Simulation summary

DFT-PBE gives HfTa2NbN4 (P-6m2) (P-6m2 order with 40% unlike pairs) a density of states within about 0.4 eV of the Fermi level of 0.236 states/eV per atom and an energy relative to the P3m1 order with 20% unlike pairs of -6.456 meV/atom.
DFT-PBEsol predicts that TaNb5N6 (P-62m) (+1.6% biaxial strain in the (0001) plane) has a density of states within about 0.4 eV of the Fermi level of 0.226 states/eV per atom, an energy relative to the unstrained cell of 11.55 meV/atom and a mean in-plane stress, positive in tension of 11.17 GPa.
optB88-vdW gives Co5N8 (F-43m) (on the lattice of Co5O8) a density of states within about 0.4 eV of the Fermi level of 0.641 states/eV per atom, a spin polarisation near the Fermi level of 1.18 % and a largest spin moment on one atom of 0.172 μB.
DFT-PBE predicts that Pt6CoNiSi8 (Cm) (+3% biaxial strain in the (001) plane) has a density of states within about 0.4 eV of the Fermi level of 0.317 states/eV per atom, an energy relative to the unstrained cell of 22.45 meV/atom and a mean in-plane stress, positive in tension of 7.804 GPa.
LAK gives HfTi2VO8 (P-4m2) a density of states within about 0.4 eV of the Fermi level of 0.234 states/eV per atom, a spin polarisation near the Fermi level of 99.32 % and a largest spin moment on one atom of 1.038 μB.
DFT-PBEsol predicts that TiMo3S8 (P-6m2) (remark: doubtful: the average over energy may be far from the value at the Fermi level itself, and can even change the other way) has a density of states within about 0.4 eV of the Fermi level of 0.136 states/eV per atom.
DFT-PBEsol gives Hf2ZrNbO8 (Pmm2) (-0.8% biaxial strain in the (001) plane) (remark: doubtful) a density of states within about 0.4 eV of the Fermi level of 0.311 states/eV per atom.
DFT-r2SCAN predicts that MgCd2Cu2HgO6 (Cm) has a density of states within about 0.4 eV of the Fermi level of 0.227 states/eV per atom, a spin polarisation near the Fermi level of -73.70 % and a largest spin moment on one atom of 0.642 μB.
rVV10 gives Pb2Si4CGe5 (P3m1) (at 3 GPa) a density of states within about 0.4 eV of the Fermi level of 0.368 states/eV per atom.
r²SCAN+D3(BJ)-ATM predicts that W3ReS8 (Pmm2) has a density of states within about 0.4 eV of the Fermi level of 0.211 states/eV per atom.
DFT-PBE predicts that In (Pm-3m) (at 1 GPa) has a density of states within about 0.4 eV of the Fermi level of 0.549 states/eV per atom.
DFT-r2SCAN gives RuCo3Si8 (C2/m) a density of states within about 0.4 eV of the Fermi level of 0.381 states/eV per atom.
PBE+D2 gives ordered Si3.5Ge1.5C2 (R3m) (at 6 GPa) a density of states within about 0.4 eV of the Fermi level of 0.238 states/eV per atom.
DFT-PBEsol predicts that Mo3P (I-42m) (-3.6% biaxial strain in the (001) plane) has a density of states within about 0.4 eV of the Fermi level of 0.669 states/eV per atom, an energy relative to the unstrained cell of 58.32 meV/atom and a mean in-plane stress, positive in tension of -18.50 GPa.
PBE+rVV10L gives VZr (Pm-3m) (+2.4% uniaxial strain along [001], other dimensions held) a density of states within about 0.4 eV of the Fermi level of 1.121 states/eV per atom, a largest spin moment on one atom of 1.989 μB, an energy relative to the unstrained cell of 4.556 meV/atom and a uniaxial stress, positive in tension of 3.311 GPa.
SCAN predicts that YInGeMoS8 (I-4m2) (remark: doubtful) has a density of states within about 0.4 eV of the Fermi level of 0.193 states/eV per atom.
r²SCAN+rVV10 gives Au3Ag4In5 (P3m1) a density of states within about 0.4 eV of the Fermi level of 0.324 states/eV per atom.
revTPSS predicts that Fe2CoNi3B6 (Amm2) (-0.75% biaxial strain in the (010) plane) has a density of states within about 0.4 eV of the Fermi level of 0.417 states/eV per atom, a spin polarisation near the Fermi level of -7.06 % and a largest spin moment on one atom of 1.241 μB.
optB88-vdW predicts that ZrNb5N6 (R32) (+3% biaxial strain in the (10-10) plane) (remark: doubtful: the average over energy may be far from the value at the Fermi level itself, and can even change the other way) has a density of states within about 0.4 eV of the Fermi level of 0.294 states/eV per atom.
DFT-PBEsol predicts that Fe3CoPt3Ni5 (Pmmm) (+1.5% shear strain between [001] and [100]) has a density of states within about 0.4 eV of the Fermi level of 0.894 states/eV per atom, a spin polarisation near the Fermi level of -49.30 %, a largest spin moment on one atom of 2.966 μB, an energy relative to the unstrained cell of 1.261 meV/atom and a shear stress of 2.233 GPa.
vdW-DF predicts that δ-MoN (P63mc) (remark: doubtful: the average over energy may be far from the value at the Fermi level itself, and can even change the other way) has a density of states within about 0.4 eV of the Fermi level of 0.406 states/eV per atom.
DFT-PBE gives CoAg2Al (P3m1) (spins alternating (0001) planes) a density of states within about 0.4 eV of the Fermi level of 0.660 states/eV per atom, a largest spin moment on one atom of 1.259 μB and an energy relative to the ferromagnetic start of -1.34 meV per Co atom.
DFT-PBEsol predicts that YB12 (Fm-3m) (remark: doubtful) has a density of states within about 0.4 eV of the Fermi level of 0.075 states/eV per atom.
DFT-PBE predicts that Mo3ReS8 (P-6m2) (at 1.5 GPa) has a density of states within about 0.4 eV of the Fermi level of 0.253 states/eV per atom.
revTPSS predicts that Mg5Hg3 (P63/mcm) (+4.5% shear strain between [1-100] and [11-20]) (remark: doubtful) has a density of states within about 0.4 eV of the Fermi level of 0.316 states/eV per atom.
DFT-PBE predicts that MnFe2CoNi8 (Pmm2) (-1.2% uniaxial strain along [010]) has a density of states within about 0.4 eV of the Fermi level of 0.847 states/eV per atom, a spin polarisation near the Fermi level of -38.35 %, a largest spin moment on one atom of 3.281 μB, an energy relative to the unstrained cell of 0.921 meV/atom and a uniaxial stress, positive in tension of -2.056 GPa.
DFT-PBE predicts that TaNb2N3 (P3m1) has a density of states within about 0.4 eV of the Fermi level of 0.319 states/eV per atom.
DFT-PBE predicts that CaCo2O4 (P-1) (on the lattice of CaMn2O4) has a density of states within about 0.4 eV of the Fermi level of 0.693 states/eV per atom and a largest spin moment on one atom of 1.567 μB.
DFT-PBE predicts that NbAl5 (P-3m1) has a density of states within about 0.4 eV of the Fermi level of 0.482 states/eV per atom.
DFT-PBEsol gives Fe3Co2Ni7 (P-4m2) a density of states within about 0.4 eV of the Fermi level of 0.811 states/eV per atom, a spin polarisation near the Fermi level of -51.09 % and a largest spin moment on one atom of 2.758 μB.
DFT-PBE predicts that MgNi2AgGe2 (Pmn21) has a density of states within about 0.4 eV of the Fermi level of 0.407 states/eV per atom.
DFT-PBE predicts that RuCoPtSi6 (Cmcm) has a density of states within about 0.4 eV of the Fermi level of 0.372 states/eV per atom and an energy relative to the I4mm order of -3.284 meV/atom.